Simulation summary

r2SCAN meta-GGA predicts that O in an interstitial position in molybdenum (Im-3m) (periodic simulation cell of 108 sites) has a net Bader charge of oxygen of -1.28 e, a shortest O-Mo interatomic distance of 1.94 Å, a CN(O) of 6, a relaxation volume ΔV_rel of 8.8 Å3, a lowest eigenvalue of the elastic dipole tensor of 8.1 eV and an intermediate eigenvalue of the elastic dipole tensor of 8.1 eV.

HSE06 on r2SCAN geometries gives an O atom (bonded to 2 In, 1 Ga and 1 Zn; 3.25 Å from the defect) at an O vacancy (charge 0; the missing O was bonded to 1 In, 1 Ga and 2 Zn; nearest metals Zn at 1.6 Å, In at 1.9 Å, Zn at 2.3 Å, Ga at 2.5 Å and Zn at 3.2 Å) in amorphous indium gallium zinc oxide with an atomic ratio of In:Ga:Zn = 1:1:2 (remark: such values missed their lab check; a learned potential made the glass; it may ionize in a larger cell; includes a lasting rearrangement of the glass; the sign means little, as η is near 1) a ¹⁷O quadrupole coupling C_Q (eQV_zz/h) of 2.87 MHz.

r2SCAN+rVV10 gives the etch step (*O)2(*SiH)SiH + H2O2(g) → (*O)(*SiH)SiH(OH) + *OOH (H2O2 breaking the Si-O back bond; O inserted in two of its back bonds) on Si(100)-2×1 with the dangling bond of every dimer atom saturated by one H (in-plane cell area of 1.18 nm²) (remark: its k-points omit Γ, so the gap may be too wide) a pre-reaction highest occupied energy level of the slab with respect to vacuum of -5.26 eV, a vacuum-referenced lowest unoccupied eigenvalue of the slab prior to the step of -3.48 eV, a slab HOMO energy vs. vacuum after reaction, with any gas-phase product removed of -5.63 eV and a vacuum-referenced energy of the slab's lowest unoccupied state after reaction and desorption of any volatile product of -3.80 eV.

HSE06 on r2SCAN+rVV10 geometries gives a 4-layer MoS2 nanosheet with AbA–BcB–AbA–BcB interlayer registry (atomic planes listed from the bottom, A/B/C for anions and a/b/c for cations) (remark: not checked against measurements) a layer-projected weight of the conduction band minimum (CBM) on layer 1 from the bottom of 0.00 %, a layer-projected weight of the conduction band minimum (CBM) on layer 2 from the bottom of 0.00 %, a layer-projected weight of the conduction band minimum (CBM) on layer 3 from the bottom of 100 % and a layer-projected weight of the conduction band minimum (CBM) on layer 4 from the bottom of 0.00 %.

r2SCAN ΔSCF on r2SCAN+rVV10 geometries predicts that an F atom (bonded to C, and to W of the surface) of intact adsorbed hexafluoroacetylacetone (enol) on bare W(110) (coverage 0.88 per nm²) (remark: not checked against measurements) has a core-level F 1s binding-energy shift (relative to F bonded to C in gaseous Hhfac, 1.34 Å from its heavy neighbour, after adding the adsorbate-free surface's work function) of -2.29 eV, an initial-state part of the F 1s shift (relative to F bonded to C in gaseous Hhfac, 1.34 Å from its heavy neighbour, after adding the adsorbate-free surface's work function) of 0.40 eV and a final-state (screening) part of the F 1s shift (relative to F bonded to C in gaseous Hhfac, 1.34 Å from its heavy neighbour, after adding the adsorbate-free surface's work function) of -2.69 eV.

rev-vdW-DF2 gives Al(C2H5)(dmap) adsorbed on Al-terminated θ-CuAl2(001) (dmap: 1-dimethylamino-2-propoxide) an Al–N bond length in the adsorbate of 2.12 Å and a max. C-N bond length (adsorbate) of 1.49 Å.

ωB97M-V/C-PCM//B3LYP-D4 with no outer waters gives the ligand substitution [Sn(H2O)5]²⁺ + C3H4N2 ⇄ [Sn(C3H4N2)(H2O)3]²⁺ + 2 H2O in aqueous medium (ligand, in any protonation state: pyrazole) (remark: the same calculation in ωB97M-V/SMD missed its lab check) a log10 K_assoc at T = 25 °C of 1.8.

LAK on r2SCAN geometries predicts that an O atom (bonded to 1 In, 2 Ga and 1 Zn; 2.57 Å from the defect) at an O vacancy (charge +2; the missing O was bonded to 1 In, 1 Ga and 2 Zn; nearest metals In at 2.3 Å, Zn at 2.4 Å, Zn at 2.5 Å, Ga at 2.8 Å and Zn at 3.4 Å) in amorphous InGaZnO4 with a low mass density of 5.24 g cm⁻³ (remark: such values missed their lab check; a learned potential made the glass) has a ¹⁷O quadrupole coupling C_Q (eQV_zz/h) of 3.96 MHz.

r2SCAN+rVV10//rev-vdW-DF2 predicts that tmm adsorbed on Mo/N-terminated β-Mo2N(001) (tmm: trimethylenemethane) (remark: the same calculation in rev-vdW-DF2 missed its lab check; the program warned about an electronic state) has a formation energy relative to CH4(g) and H2(g) of 2.12 eV.

HSE06 hybrid DFT gives a H atom occupying an O lattice site in corundum (alumina) (net charge +1 e) a minimum principal value of the onsite force-constant tensor Φ_ii of the hydrogen atom of 3.4 eV/Å², a middle eigenvalue of the on-site force-constant matrix of H of 4.8 eV/Å² and a largest eigenvalue of the on-site force-constant matrix of H of 6.0 eV/Å².

r2SCAN+rVV10//rev-vdW-DF2 predicts that CH3OH(a) → CH2OH(a) + H(a) on the Si-terminated (112) face of the tetragonal polymorph of MoSi2 (remark: the same calculation in rev-vdW-DF2 missed its lab check) has an E_a from the adsorbed reactant of 1.79 eV and an E_a,app (from the gas-phase reactant) of 0.96 eV.

r2SCAN meta-GGA predicts that a N atom occupying an O lattice site adjacent to H in an interstitial position in α-quartz silica (P3221) (charge-state-specific ground-state geometry) (remark: not checked against measurements) has a transition level ε(+/0) measured from the VBM of 0.47 eV, a pressure coefficient of ε(+1/0) − E_V of 22 meV/GPa and a pressure coefficient of E_C − ε(+1/0) of 71 meV/GPa.